Calculated properties

Crystal; Symmetry; System; Functional; Remark; Result; lab value
(11-20) trigonal NbW4Mo surface; P3m1; film 6.7 angstroms in thickness; MS-B86bl; -; vacuum work function 4.64 eV; -
ZrFe3Ge2; P63/mmc; -; PBEsol+DMFT; -; "largest paramagnetic-state d-shell local moment at long times 2.451 μB; maximum equal-time d-shell moment 2.686 μB"; -
BaMg4Ge2Si; P4/mmm; neutral Si vacancy, 32-atom cell; MGGAC; -; mean density of states in a window of roughly ±0.4 eV centred on EF 0.180 states/eV per atom; -
tetragonal In2BP3; I-4m2; -; GGA-PBEsol; -; computed smallest valence-to-conduction band gap at the same k-point 0.278 eV; -
orthorhombic Sc5PBiAs3; Imm2; -; PET-OMat-S (machine-learned potential); -; bulk modulus B0 78 GPa; -
PtPdNi3; C2/m; neutral Pd-on-Ni antisite (next to 10 Ni and 2 Pt), 30-atom cell, from the pure elements; PET-OMat-S (machine-learned potential); -; formation energy E_f 0.14 eV; -
tetragonal K2UO4 (potassium uranate); I4/mmm; (001) face, film 6.6 angstroms in thickness; HSE12; -; ionization potential (IP) 5.08 eV; -
triclinic Sc5GeTe5; P-1; Se_{Te} (site 3 of 3), substituted fraction x = 1/15; BEEF-vdW; -; mean density of states in a window of roughly ±0.4 eV centred on EF 0.331 states/eV per atom; -
orthorhombic Ga7PAs2Sb4; Imm2; -; GGA-PBEsol; -; computed electronic gap between occupied and empty levels 0.048 eV; -
(100) orthorhombic Sr2Pd2Ga surface; Fdd2; film 5.1 angstroms in thickness; PET-OMAD-S (machine-learned potential); -; E_surf 0.84 J m⁻²; -
monoclinic Zr6C3O2; C2/m; -; LDA; -; mean density of states in a window of roughly ±0.4 eV centred on EF 0.307 states/eV per atom; -
Mn3Fe8Si5; Pm-3m; Ge substituting for Si (site 3 of 3), 20% Ge; vdW-DF-C09; -; "mean density of states in a window of roughly ±0.4 eV centred on EF 0.689 states/eV per atom; spin polarization near the Fermi level 76.94 %; cell spin magnetic moment 9.005 μB; largest atomic spin magnetic moment 2.446 μB"; -
rhombohedral CdS (cadmium sulfide); R3m; neutral Va_{S} (site 4 of 4), 32 atoms per supercell; revM06; -; "computed width of the largest electronic gap close to EF 3.333 eV; computed electronic gap between occupied and empty levels 3.333 eV"; undoped CdS (wurtzite, P63mc): band gap 2.5 eV
tetragonal Ag2CdSiS4; I-42m; -; LDA; -; mh* (harmonic average over directions) 0.855 mₑ; -
tetragonal NbMo3Al4; I4mm; -; SevenNet-l3i5 (machine-learned potential); -; "arithmetic mean of the Voigt and Reuss shear moduli 42.68 GPa; isotropic Young's modulus in the Voigt–Reuss–Hill (VRH) scheme 117.4 GPa; ω_max(Γ) of the simulation cell 344.0 1/cm; mixing enthalpy with respect to P4/nmm MoAl and P4/nmm NbAl -22.27 meV per atom; isotropic Poisson ratio (VRH) 0.375; longitudinal wave velocity of the polycrystalline aggregate 5.760 km/s"; -
triclinic La2W2O9; -; Pb_{La} (site 2 of 2), substituted fraction x = 1/4; GGA-PBEsol; -; substitutional energy 7.93 eV; -
orthorhombic ordered AlAs0.75Sb0.25; I212121; neutral Va_{Sb}, 32-atom host supercell, chemical potentials taken from the elemental phases; HSE06; doubtful: it includes the strain energy of another functional's geometry; formation energy E_f 3.75 eV; -
(100) monoclinic Fe2Ir5Ni2 surface; C2/m; film 10.5 angstroms in thickness; r²SCAN; not the ground state; "mean density of states in a window of roughly ±0.2 eV centred on EF 0.975 states/eV per atom; spin polarization near the Fermi level -9.54 %; largest atomic spin magnetic moment 3.351 μB"; -
TiTa5C3; R3; neutral O interstitial, 36-atom cell; r²SCAN+D3(BJ); -; mean density of states in a window of roughly ±0.4 eV centred on EF 0.344 states/eV per atom; -
trigonal Sc3SnCN; P-3m1; -; WC; -; mean density of states in a window of roughly ±0.4 eV centred on EF 0.351 states/eV per atom; -
orthorhombic Pt5In; Cmmm; -; GGA-PBEsol; -; E_form -0.24 eV per atom; -
Ag2NiGaF8; Cmmm; (010) surface, 3.7 Å film; r²SCAN; -; vacuum work function 7.39 eV; -
MgMoF6; C2/m; sheet, 2 layers; r²SCAN+D3(BJ); -; cleavage energy 0.30 J m⁻²; -
TiAl3; R-3m; neutral Al-on-Ti antisite, 36-atom cell; TM; -; mean density of states in a window of roughly ±0.4 eV centred on EF 0.499 states/eV per atom; -
(010) orthorhombic Li2TlCl3 surface; Immm; film 7.7 angstroms in thickness; vdW-DF-C09; -; ionization potential (IP) 6.06 eV; -
Mg4In2AsPN8; Pm; -; r²SCAN; -; "calculated density 4.591 g/cc; average distance from each atom to its closest neighbor 1.860 Å; lattice parameter along the a axis 5.280 Å; unit-cell parameter b 6.525 Å; unit-cell edge length c 5.720 Å; conventional unit cell angle β 90.15 °"; -
Al5N4As; Cm; -; SOGGA; -; mean density of states in a window of roughly ±0.4 eV centred on EF 0.086 states/eV per atom; -
orthorhombic ordered Mg0.25Cd0.5Zn0.25Te0.5S0.5; Cmm2; -; GGA-PBEsol; -; average volume per atom 27.2 Å3/atom; -
8H-silicon carbide; P63mc; Se_{C} (site 4 of 4), 3.12% Se-doped; r²SCAN; -; "lattice parameter along the a axis 3.100 Å; unit-cell edge length c 20.31 Å; mean dopant-site bond length (CN = 4) 2.310 Å; lattice volume change on a per-atom basis 2.241 %"; -
HfIrGe; Pnma; (100) surface, 12.9 Å film; r²SCAN+D3(BJ)+SOC; -; vacuum work function 3.23 eV; -
(001) tetragonal TaPd2 surface; I4/mmm; film 12.5 angstroms in thickness; r²SCAN; -; mean density of states in a window of roughly ±0.2 eV centred on EF 0.623 states/eV per atom; -
SrAg2SbAs; P4/nmm; -; r²SCAN; -; average volume per atom 24.3 Å3/atom; -